Simulation summary

Crystal; Space group; Theory; Effective mass of electrons [m₀]
ZnMoO4; P21/c; DFT-r2SCAN; 2.77
NaIBr2; R-3m; TASK; 0.62